| crystal | case | theory | result |
|---|---|---|---|
| the transition state of the gas-phase protolysis BCl2I + HI → BClI2 + HCl | singlet path | ωB97X-D3(BJ) | breaking B–Cl bond length 1.96 angstrom; MBO of the breaking B–Cl bond 0.86; breaking H–I bond length 1.86 angstrom; MBO of the breaking H–I bond 0.53; forming B–I bond length 2.36 angstrom; B–I Mayer bond order (forming bond) 0.81 |
| prereaction complex for the ligand exchange PtHCl(CO)2(g) + BH3(g) → PtH2(CO)2(g) + BH2Cl(g) | multiplicity: singlet | ωB97X-D3(BJ) | B–Cl distance (bond formed in the reaction) 2.09 angstrom; B–Cl Mayer BO (bond made in the reaction) 0.57 |